Simulation summary

HSE06 on r2SCAN geometries gives an O atom (bonded to 3 In and 1 Zn; 2.62 Å from the defect) at an O vacancy holding two H (charge 0; as two H on metals; the missing O was bonded to 3 In and 1 Ga; nearest metals Ga at 1.7 Å, In at 2.1 Å, In at 2.3 Å, In at 2.6 Å and Zn at 3.4 Å) in amorphous-phase InGaZnO4 (remark: such values missed their lab check; a learned potential made the glass; the sign means little, as η is near 1) a ¹⁷O quadrupole coupling C_Q (eQV_zz/h) of 1.93 MHz.